First-principles data

Crystal & System & Method & Remark & Result \\
\hline
a free-standing (010) film of 6 cation layers cut from antipolar orthorhombic (Pbca) Hf0.5Zr0.5O2 & indexed on a 10.0 × 5.2 × 5.1 Å cell, Hf and Zr in alternate planes, in-plane lattice relaxed, with areas as cut, bare & r2SCAN+rVV10 & the same calculation in HSE06 missed its lab check; the k-mesh can miss a band edge & ionisation potential from the bulk valence band maximum at the higher-vacuum-level face 9.11 eV; ionisation potential from the bulk valence band maximum at the lower-vacuum-level face 8.27 eV \\
antipolar o-HfO2 (010) film (Pbca, freestanding, 8 cation layers thick) & indexing cell: 10.0 × 5.2 × 5.0 Å, adsorbates: none & one-shot HSE06 on r2SCAN+rVV10 orbitals and geometries & not checked against measurements; the k-mesh can miss a band edge & mean ionization potential (IP) of the top and bottom surfaces 9.09 eV; EA (average of both surfaces) 3.86 eV; calculated bandgap energy (counting any surface states) 5.23 eV \\
free-standing (101) slab of polar orthorhombic (Pca21) ZrO2 with 12 cation layers & P along c, adsorption of 1 OH⁻ on the P+ surface and 1 H⁺ on the P− surface per 37 Å² & one-shot HSE06 on r2SCAN+rVV10 orbitals and geometries & not checked against measurements; sensitive to the arrangement of H; the k-mesh can miss a band edge & ionization energy at the positive polar face 6.98 eV; ionisation energy at the polarisation's negative face 6.76 eV; electron affinity E_vac − EC on the side with positive bound polarization charge 1.81 eV; P− surface electron affinity 1.59 eV; calculated bandgap energy (counting any surface states) 5.17 eV \\